{"compound": "ZnTe", "space_group": "F-43m", "system": "Sb on Zn's site, net spin 1 μB at charge +2 and 0 μB at charge +1", "method": "DFT-r2SCAN", "remark": "one charge would lose its carrier to a band; such values missed their lab check", "E(q = +2, R_eq of q = +1) − E(q = +2, R_eq of q = +2) [eV]": 0.15, "S_HR in charge state +2, from the geometry of charge state +1": 9.4, "effective phonon energy ħΩ in charge state +2, along the +2/+1 configuration coordinate [meV]": 14, "E(q = +1, R_eq of q = +2) − E(q = +1, R_eq of q = +1) [eV]": 0.17, "S_HR in charge state +1, from the geometry of charge state +2": 10, "effective phonon energy ħΩ in charge state +1, along the +2/+1 configuration coordinate [meV]": 15}